DFT results

At the DD-RSH-CAM level, Nb substituting for In (Nb_In) in thortveitite-type In₂Si₂O₇ (sublattice concentration 1/6) shows a calculated max. energy gap near E_F of 3.806 eV, a calculated E_LUMO − E_HOMO of 2.466 eV, a total spin moment m_s of the cell of 2 Bohr magnetons and a maximum spin magnetic moment on a single atom of 1.584 Bohr magnetons.